PdCu2In [P4/mmm], Co_Cu, site fraction 1/16 by DFT (PBEsol) => substitution energy 0.51 eV
h-GaTe, Bi_Ga, site fraction 1/16 by rev-vdW-DF2 (remark: doubtful: it includes the strain energy of another functional's geometry) => substitution energy 1.50 eV
Sr2GeAsSb [P-1], Ga_Ge, site fraction 1/6 by vdW-DF2 (remark: doubtful: it includes the strain energy of another functional's geometry) => substitution energy -0.30 eV
MnZnGa2 [P4/mmm], Al_Zn, site fraction 1/8 by HSE06 hybrid DFT (remark: doubtful) => substitution energy -0.02 eV
Nb3S5 [P1], Zr_Nb (site 3 of 6), site fraction 1/12 by PET-MAD-S 1.6 (machine-learned potential) => substitution energy -0.95 eV
Sc3GeS2 [P-3m1], Bi_Ge, site fraction 1/4 by MACE-MPA-0 (machine-learned potential) => substitution energy 0.93 eV
chalcopyrite CdSiAs2 [I-42d], Sc substituting for Cd, 1 in 8 by r2SCAN+D3(BJ)-ATM => substitution energy -0.57 eV
Y5Rh2Ag [Fmmm], Mg_Ag, site fraction 1/4 by r2SCAN meta-GGA => substitution energy 0.72 eV
FePt2Ni [P4/mmm], Cd_Fe, site fraction 1/8 by MACE-MPA-0 (machine-learned potential) => substitution energy 0.35 eV
AgCuZnGeTe4 [I-4], Au_Ag, site fraction 1/4 by r2SCAN meta-GGA => substitution energy 0.19 eV
PdAuAgIn [I-4m2], Ni substituting for Pd, 1 in 8 by MACE-MPA-0 (machine-learned potential) => substitution energy 0.97 eV
Hf3Ge2 [P4/mbm], Sr_Hf (4-fold site), site fraction 1/18 by r2SCAN meta-GGA => substitution energy 3.10 eV
RbYIn2Cl6 [R3], Br_Cl (site 2 of 2), site fraction 1/24 by r2SCAN meta-GGA => substitution energy 0.41 eV
BaSrRhGe [R3m], Hf_Sr, site fraction 1/7 by rev-vdW-DF2 (remark: doubtful: it includes the strain energy of another functional's geometry) => substitution energy 0.60 eV
CrAl5 [C2/c], Ga_Al (next to 9 Al and 3 Cr), site fraction 1/30 by HSE06 hybrid DFT (remark: doubtful: it includes the strain energy of another functional's geometry) => substitution energy 0.29 eV
HfZr2NbN4 [P4/mmm], Bi_Zr, site fraction 1/8 by HSE06 hybrid DFT => substitution energy 8.42 eV
chalcopyrite CuAlSe2 [I-42d], Pd_Cu, site fraction 1/16 by vdW-DF-C09 (remark: doubtful: it includes the strain energy of another functional's geometry) => substitution energy 0.96 eV
Mo2Ga2C [P63/mmc], Ti_Mo, site fraction 1/16 by MACE-MPA-0 (machine-learned potential) => substitution energy -1.72 eV
RhNiP [P4/nmm], Cu_Ni, site fraction 1/8 by HSE06 hybrid DFT (remark: doubtful) => substitution energy 1.25 eV
infinite-layer CaCuO2, N_O, site fraction 1/16 by HSE06 hybrid DFT => substitution energy 4.76 eV
Pd5ZnBi [P4/mmm], P_Bi, site fraction 1/4 by r2SCAN+SOC => substitution energy -0.36 eV
YSc4AlN6 [Cm], C_N (next to 1 Al, 3 Sc and 2 Y), site fraction 1/12 by DFT (PBEsol) => substitution energy 4.19 eV
reidite (ZrSiO4) [I41/a], B substituting for Si, 1 in 10 by r2SCAN meta-GGA => substitution energy 4.62 eV
ordered HfS0.5Se1.5, Te_Se (site 1 of 3) in a sheet, site fraction 1/18 by SevenNet-0 (machine-learned potential) => substitution energy 0.66 eV